DFT results

Compound & Symmetry & Case & Theory & Remark & Isotropic component of the tin-119 hyperfine tensor [MHz] & Axial component b of the tin-119 hyperfine tensor (A∥ = A$_{iso}$ + 2b) [MHz] \\
\hline
rutile SnO$_2$ & P4$_2$/mnm & complex of the hydrogen interstitial and indium replacing tin, charge +1, spin 1/2, about C1 symmetry, nucleus: Sn with 6 O at 2.04 to 2.09 Å, 4.91 Å from the atom with the most spin & DD-PBE0 on HSE06 geometries & the isotropic part lacks core polarization & 13.3 & -0.68 \\